Calculated properties

With r²SCAN-D4/SMD//B3LYP-D4, we obtain for Si–Ge bond cleavage in SiH(GeH3)2-GeH3 (a cluster model of SiGe) by aqueous F⁻ in the presence of NH4⁺ (3 further explicit waters, etchant at 1 mol/L, its parts already together, associative path) (remark: this method missed its lab check; no saddle was found, so a constrained structure stands in for it; in ωB97M-V/SMD it lies below a neighboring minimum, so is no barrier from that side) an activation free energy from the separated reactants to the first transition state (Si–F bond formation) at 25 °C of 57.7 kJ/mol.